Calculated properties

L12 AlCu3 in Pm-3m by DFT (PBEsol) => elastic Debye temperature 389.4 K